Calculated properties

wurtzite Al0.67Sc0.33N with Hf on 2.08% of the cation sites and C on 2.08% of the anion sites, σ = 0, single SQS configuration, Al31Sc16HfCN47
functional: r2SCAN
remark: the same calculation in r2SCAN+rVV10 missed its lab check
kt2 (electromechanical coupling): 22.0 %

pristine TiN(100), surface Ti atom (bonded to 5 N, and to F of the adsorbate; 0.1 Å below the adsorbate-free surface's top heavy atom) beside reacted hexafluorobutadiene (split into C4F5 (on Ti) and F (on Ti)), areal coverage of 0.86 per square nanometer
functional: RPBE ΔSCF on r2SCAN+rVV10 geometries
remark: its lab check passed, but had no case like this; other products may be lower
Ti 2p3/2 BE shift from the substrate signal: 0.18 eV

Ni adatom on free-standing graphene with a F-passivated six-atom pore (one ring missing), one F on each of the 6 rim atoms, TS for passing through the sheet
functional: r2SCAN+rVV10
deformation energy, E_def, of the 2D sheet: 2.65 eV

CoSi2 (Fm-3m), randomly placed Ge atoms on Si sites, 2.9 per 100 lattice sites, or 4% of the Si sites
functional: r2SCAN on PBEsol geometries
Fermi-level DOS per atom: 0.30 states/(eV atom)

Sn-doped non-polar orthorhombic HfO2 (Pbcn), Sn on 3.12% of cation sites, 3.12% of O sites vacant and uncompensated, σ = 0, single SQS configuration, Hf31SnO62
functional: r2SCAN
remark: not checked against measurements
shortest axis of the pseudocubic unit cell: 4.907 Å
pseudocubic lattice parameter bpc, with apc ≤ bpc ≤ cpc: 5.216 Å
longest pseudocubic lattice constant: 5.731 Å

wurtzite Ga0.75Sc0.25N with 4.17% In on the cation sublattice, σ = 0, single SQS configuration, Ga34Sc12In2N48
functional: LDA
remark: the same calculation in r2SCAN+rVV10 missed its lab check
high-frequency relative permittivity ε∞ perpendicular to c: 6.11
ε∞,∥: 6.29

gas-phase reaction GaH2Me → GaH2 + Me
functional: a collision-limit estimate on ωB97M(2)//PBE0-D3(BJ)
remark: not checked against measurements
log10 of an upper bound on the high-pressure rate constant in s⁻¹ at 200 °C: -17.6
log10 of an upper bound on the high-pressure rate constant in s⁻¹ at 300 °C: -11.4
log10 of an upper bound on the high-pressure rate constant in s⁻¹ at 400 °C: -7.0

monoclinic (P21/c) ZrO2 with Sn on 37.5% of the cation sites, stress-free, one quasi-random Zr20Sn12O64 cell
functional: r2SCAN
remark: not checked against measurements; the monoclinic phase is strongly distorted
shortest axis of the pseudocubic unit cell: 5.050 Å
pseudocubic lattice parameter bpc, with apc ≤ bpc ≤ cpc: 5.165 Å
longest pseudocubic lattice constant: 5.502 Å

wurtzite AlN with Sc on 16.7% of the cation sites, (0001) film at +3% biaxial strain, one quasi-random Al40Sc8N48 cell
functional: PBEsol
remark: the same calculation in r2SCAN+rVV10 missed its lab check
high-frequency relative permittivity ε∞ perpendicular to c: 5.07
ε∞,∥: 5.37

free-standing ZrO2 slab (parent phase: monoclinic P21/c, orientation: (100), cation layers: 6), NH groups replacing surface oxygen one for one, 2 per 28 Å² on each face
functional: one-shot HSE06 on r2SCAN+rVV10 orbitals and geometries
remark: not checked against measurements; sensitive to the arrangement of H; the k-mesh can miss a band edge
IP (average of both sides): 6.40 eV
electron affinity E_vac − EC (avg. of both sides): 1.57 eV
computed bandgap energy (counting any surface states): 4.84 eV

Ir(CO)(a) → Ir(a) + CO(a) on the IrAl(110) surface terminated by both Al and Ir
functional: RPBE//rev-vdW-DF2
remark: this method puts whole depositions too far uphill
ΔEr (each adsorbed species calculated separately): 0.21 eV

low-density non-crystalline InGaZnO4 (mass density 5.24 g/cm³), In atom (bonded to 5 O; 3.38 Å from the defect) at interstitial H (charge +1; as a hydroxyl; nearest metals Ga at 2.5 Å, Zn at 2.5 Å, Zn at 2.9 Å, In at 3.1 Å and In at 3.4 Å)
functional: LAK on r2SCAN geometries
remark: such values missed their lab check, which had only other elements; a learned potential made the glass
¹¹⁵In C_Q: -363 MHz

the second intermediate in the aqueous cleavage of the Si-N bond of SiF3-N(SiH3)2 (a cluster model of silicon nitride) by OH⁻, 3 further explicit waters, etchant at 1 mol/L, associative path; at this point: adduct
functional: B3LYP-D4/C-PCM
silicon–nitrogen separation along the bond to the leaving group: 1.807 Å

gaseous ZnEt(SMe), name: ethyl(methanethiolato)zinc
functional: binary-encounter-Bethe (BEB) theory on Hartree-Fock orbitals with an ωB97M-V threshold
remark: not checked against measurements
total electron-impact ionization cross section Q_ion(10 eV): 0.372 Å²
total electron-impact ionization cross section Q_ion(12 eV): 1.26 Å²
total electron-impact ionization cross section Q_ion(15 eV): 2.96 Å²
total electron-impact ionization cross section Q_ion(20 eV): 6.32 Å²
total electron-impact ionization cross section Q_ion(30 eV): 10.9 Å²
total electron-impact ionization cross section Q_ion(50 eV): 14.6 Å²

alpha-Al2O3 (R-3c), interstitial N, charge -1, atom: Al with 5 O at 1.86 to 2.04 Å and 1 N at 1.89 Å, 1.9 Å from the defect
functional: r2SCAN ΔSCF
remark: such values missed their lab check, which had only other elements
EB(Al 2p) − EB(Al 2p, perfect crystal): -0.93 eV
Al 2p BE shift due to initial-state effects, relative to the perfect lattice: -0.81 eV
core-hole screening component of the aluminum 2p XPS chemical shift vs. the defect-free crystal: -0.12 eV

aq. reaction producing SiF3(ONH2) + SiH3(OH) from SiF3(OSiH3) + NH2OH, pure water as a continuum only, non-dissociated solutes at 1 mol/L
functional: PBE0-D3(BJ)/SMD//B3LYP-D4
remark: checked against only a few measurements
Gibbs free energy of reaction at 25 °C: 21.8 kJ mol⁻¹

polar orthorhombic (Pca21) Hf0.5Zr0.5O2 with Al on 12.5% of the cation sites and compensating vacancies on 3.12% of the O sites, stress-free, one quasi-random Hf14Zr14Al4O62 cell, uniform polarization reversal through the tetragonal structure
functional: HSE06 on r2SCAN+rVV10 geometries
remark: not checked against measurements; the polar phase is strongly distorted; a more distorted form of the stress-free polar phase is lower; the tetragonal structure is distorted; the reversed state isn't stable
activation energy to reach the tetragonal phase: 2.0 meV per formula unit

gaseous As(OMe), name: methoxoarsenic
functional: r2SCAN-D4//ωB97X-D3(BJ)
remark: the singlet is spin-contaminated, so the true gap is probably about twice this
ΔE_elec(singlet − triplet): 0.27 eV

near-interfacial V_O in an amorphous ZrO2/Al2O3 bilayer, both layers amorphous, at a depth of 2.0 Å in amorphous Al2O3 from interface 2, with 3 Al and 1 Zr nearest neighbors
functional: TASK
remark: one site in one model; a metastable level in HSE06; includes a wider rearrangement of the stack; not converged with the cell's size; a lower structure may be missing; the same calculation in HSE06 missed its lab check
Et − Ev (+2/+1), a-ZrO2: 4.26 eV

Si(100)-(2×1), with one H on each dimer atom, etch step Cl2(g) → Cl (held as an anion, near the surface but with no covalent bond to it) + Cl (on a further Si and a further Si), with the surface's Si-Si parted (the first reaction of Cl2 near the Si-Si back bond of (*Si)2SiCl2; once the site has reacted with 1 HCl), 1.18 nm² cell
functional: transition-state theory on HSE06-D3(BJ)//r2SCAN+rVV10
remark: r2SCAN+rVV10 missed its lab check on barriers; a lower path may exist; another bond may react more easily
log10 of the rate in s⁻¹ at which a free site reacts over the barrier with the gas at 1 Torr, 25 °C: -3.3
log10 of the rate in s⁻¹ at which a free site reacts over the barrier with the gas at 1 Torr, 250 °C: -1.0
log10 of the rate in s⁻¹ at which a free site reacts over the barrier with the gas at 1 Torr, 600 °C: 0.4
log10 of the kinetic constant in s⁻¹ for the adsorbed molecule passing over the barrier at 25 °C: 1.7
log10 of the kinetic constant in s⁻¹ for the adsorbed molecule passing over the barrier at 250 °C: 5.9
log10 of the kinetic constant in s⁻¹ for the adsorbed molecule passing over the barrier at 600 °C: 8.2

Cu(111) (clean surface), reaction [C6H6N]* + HfCp2Cl2 → Cl* + [C6H6N]Hf(C5H5)2Cl (HfCp2Cl2 = dichlorobis(cyclopentadienyl)hafnium) at a full inhibitor layer of aniline (bound by aniline → C6H6N* + ½ H2; 5.4 per nm²), less one molecule per cell,, surface cell area 1.48 nm², p = 10 Pa
functional: transition-state theory on rev-vdW-DF2//r2SCAN+rVV10
remark: not checked against measurements; a surface atom is drawn up, over an unknown barrier; an inhibitor lifts off the surface, over an unknown barrier; an unconfirmed saddle; with estimated vibrations
log₁₀ of the net reaction rate per surface site (s⁻¹) at 150 °C, side reactions ignored: -21.3
log₁₀ of the net reaction rate per surface site (s⁻¹) at 250 °C, side reactions ignored: -17.4
log₁₀ of the net reaction rate per surface site (s⁻¹) at 350 °C, side reactions ignored: -14.8

Ru(0001) (clean surface), reaction MeSH → CH3S* + H* (by C-H scission; MeSH = methanethiol), surface cell area 1.01 nm², p = 10 Pa
functional: transition-state theory on optB88-vdW//r2SCAN+rVV10
remark: r2SCAN+rVV10 missed its lab check on sticking probabilities; with estimated vibrations
decadic logarithm of the rate coefficient in s⁻¹ for reaction out of the adsorbed state at 250 °C: 6.5

a single Ru adatom at an A step (with a square microfacet) of Rh(111)
functional: PBEsol
remark: functionals disagree on its spin
adatom energy at the step bottom relative to the terrace: -1.329 eV

Si vacancy with added 3 H near the interface of HfO2/SiO2 on Si0.75Ge0.25(001) strained to Si, interface 1 (upper (001) face of Si0.75Ge0.25 under SiO2), 3.1 Å into Si0.75Ge0.25
functional: HSE06
remark: one site in one model; shallow levels aren't counted
stable charge state at the VBM of Si0.75Ge0.25: 1 e
most stable defect charge when the Fermi energy is at the bottom of the Si0.75Ge0.25 conduction band: -1 e

Al/Ta co-doped tetragonal HfO2 (P42/nmc) with 3.12% Al and 3.12% Ta on the cation sites, σ = 0, single SQS configuration, Hf30AlTaO64
functional: r2SCAN
remark: the same calculation in r2SCAN+rVV10 missed its lab check; the tetragonal cell is distorted, and is tetragonal only on average; the cell is held, and may deform if free; functionals disagree widely
εr^S (static, mean): 30.3
smallest eigenvalue of the static εr tensor at zero strain change: 17.3
intermediate principal low-frequency dielectric constant at constant strain, ionic plus electronic: 23.9
largest principal static dielectric constant at fixed strain: 49.6

polar orthorhombic (Pca21) Hf0.5Zr0.5O2 with Lu on 6.25% of the cation sites and compensating vacancies on 1.56% of the O sites, (111) film at +2% biaxial strain, one quasi-random Hf15Zr15Lu2O63 cell
functional: LDA
remark: not checked against measurements
a-axis lattice constant: 5.239 Å
lattice constant b: 5.048 Å
c-axis length: 5.072 Å

amorphous In-Ga-Zn oxide (In:Ga:Zn = 1:2:1), Ga atom (neighbours O at 1.87, 1.87, 1.90, 1.92 and 2.17 Å; nearest metal Zn at 3.08 Å; 4.19 Å from the defect) at an O vacancy (charge +1; the missing O was bonded to 3 Ga; nearest metals Ga at 1.7 Å, Ga at 2.7 Å, Ga at 3.2 Å, Zn at 3.3 Å and Zn at 3.4 Å)
functional: HSE06 on r2SCAN geometries
remark: a learned potential made the glass; this form is never the stable one in HSE06
s-projected atomic spin population (PAW sphere): 0.003 electrons
np↑ − np↓ within the atomic PAW sphere: 0.000 electrons
d contribution to the atomic spin moment inside the PAW sphere: 0.001 electrons

reaction Hf(N(CH3)2)2* → Hf(CH3NCH2)(N(CH3)2)* + H* on Si-terminated HfSi(210) (axes b < c < a)
functional: optB88-vdW//rev-vdW-DF2
remark: the same calculation in rev-vdW-DF2 missed its lab check; the barrier may be too low, as DFT didn't follow the whole path
transition-state energy relative to the adsorbed reactant: 0.69 eV

magnesium- and germanium-codoped wurtzite GaN, with 25% and 25% of cation sites occupied, respectively, σ = 0, single SQS configuration, Ga24Mg12Ge12N48
functional: LDA
remark: not checked against measurements
kt2 (electromechanical coupling): 3.0 %

aqueous oxidation of the Si-Si bond of SiH(SiH3)2-SiH3 (a cluster model of silicon) by peracetic acid with HF, concerted oxidation pathway, 3 extra explicit waters, 1 mol L⁻¹ pre-associated etchant
functional: ωB97M-V/C-PCM//B3LYP-D4
remark: this method missed its lab check
G(reactant complex) − G(separated reactants) at 25 °C: 33.4 kJ mol⁻¹
Gibbs energy of the transition state relative to the separated reactants (2 Si-O bonds form, Si-Si breaks, O-O breaks and 2 H transfers, 25 °C): 123.5 kJ/mol
ΔG of the product complex vs. separated reactants (25 °C): -454.6 kJ mol⁻¹

decomposition of surface-bound CHNH to surface-bound CH and NH on aluminum-terminated RuAl(100)
functional: rev-vdW-DF2
remark: this method missed its lab check
transition-state energy relative to the adsorbed reactant: 1.28 eV

gaseous InH3(OH2), name: aquatrihydridoindium
functional: binary-encounter-Bethe (BEB) theory on Hartree-Fock orbitals with an ωB97M-V threshold
remark: not checked against measurements
total electron-impact ionization cross section Q_ion(70 eV): 7.82 Å²
total electron-impact ionization cross section Q_ion(100 eV): 7.63 Å²
total electron-impact ionization cross section Q_ion(200 eV): 6.24 Å²
total electron-impact ionization cross section Q_ion(500 eV): 3.84 Å²
total electron-impact ionization cross section Q_ion(1000 eV): 2.39 Å²